Task: estimate the an optimally tuned hybrid (PBE-based) result for Ba3Y4O9 (space group #155).
Answer: tuned amount of Fock exchange in the short range 25.2 % and Wannier function spread (tuning orbital) 1.63 Å²

Q: What does MPB, on r2SCAN with the gap of HSE06 give for ScInTe3 (space group #160)?
A: The minimum pitch between two waveguides at 1310 nm is 974 nm.

Q: What does r2SCAN+rVV10 give for a (0001) slab of Sc2TeS2 (space group #164)?
A: The surface energy per unit area is 0.4 J/m².

Q: What does PBEsol, Reuss's bound at 300 K give for Fe5Pd7 (space group #12)?
A: The bulk modulus in the Reuss approximation at 300 K calculated with the PBEsol functional is 182.5 GPa.

Task: estimate the r2SCAN+rVV10 result for Ba5Bi3O (space group #140).
Answer: density 6.40 g cm⁻³, formation energy with respect to competing phases 4 meV/atom and cohesive energy Ec 3.99 eV per atom

Q: What does r2SCAN give for CdCN2 (space group #166)?
A: The highest principal lattice thermal conductivity (LTC) at 300 K from an r2SCAN phonon BTE calculation is 8.66 W/(m·K).

Task: estimate the HSE06 result for CaCd3O4 (space group #65).
Answer: computed minimum vertical gap between the valence and conduction bands 1.59 eV, computed band gap in the presence of spin-orbit coupling 1.58 eV, density 6.95 g cm⁻³ and formation energy with respect to competing phases 3 meV/atom

Q: What does r2SCAN give for Sc5TeS5 (space group #12)?
A: The magnetic moment per atom is 0.0 Bohr magnetons per atom.

Task: estimate the r2SCAN result for Ca6TiO8 (space group Fm-3m) (remark: without LO-TO splitting).
Answer: highest Γ-point phonon frequency 587 cm-1

Task: estimate the HSE06 result for CuCdAlTe3 (space group #8).
Answer: computed band gap Eg 1.5 eV

Q: What does HSE06 give for Mg3ZnSe4 (space group #215)?
A: The computed band gap Eg is 3.2 eV.

Task: estimate the r2SCAN, from the elastic constants result for KLuZnTe3 (space group #63).
Answer: longitudinal elastic wave velocity of the polycrystalline aggregate 2.49 km/s, polycrystalline shear wave velocity vs 1.30 km/s and ΘD (elastic) 122 K

Task: estimate the r2SCAN result for Hf9W4Se (space group P63/mmc).
Answer: modulus of elasticity in shear 64 GPa and elastic modulus (E) 167 GPa

Q: What does r2SCAN give for YBi(AsO4)2 (space group #119)?
A: The volume per atom is 14 A^3/atom.

Task: estimate the r2SCAN+rVV10 result for Zn2Sn2SbP3 (space group #5).
Answer: volume per atom 24 A^3/atom

Task: estimate the r2SCAN+U result for pyrochlore Lu2Mn2O7.
Answer: density 8.04 g cm⁻³ and formation energy with respect to competing phases -66 meV/atom

Task: estimate the r2SCAN result for Ba3La4O9 (space group #146).
Answer: hydrostatic piezoelectric coefficient dh 3.5 pC/N, lowest principal piezoelectric d coefficient (E ∥ polar axis) -2.2 pC/N, maximum shear piezoelectric coefficient 11.0 pC/N and maximum thickness-shear mode (TSM) coupling k² 1.5 %

Task: estimate the r2SCAN+rVV10 result for MgBe2As2 (space group P-3m1).
Answer: density 4.05 g cm⁻³, formation energy with respect to competing phases -62 meV/atom and cohesive energy Ec 3.59 eV per atom

Task: estimate the r2SCANh result for InGaO3 II.
Answer: magnetic moment per atom 0.0 Bohr magnetons per atom

Q: What does r2SCAN give for Ag2BeGeO4 (space group #82)?
A: The volume per atom is 12 A^3/atom.

Task: estimate the HSE06 result for BaRh2Si9 (space group #15).
Answer: computed minimum vertical gap between the valence and conduction bands 0.54 eV

Task: estimate the HSEsol result for TlPbBr3 (space group Cmcm).
Answer: magnetic moment per atom 0.0 Bohr magnetons per atom

Task: estimate the r2SCAN result for a (010) slab of FeCo6Ga5 (space group #65).
Answer: surface energy per unit area 1.5 J/m²

Q: What does PBEsol give for TiSn2 (space group Fddd)?
A: The electrical resistivity at 300 K is 54 μΩ cm.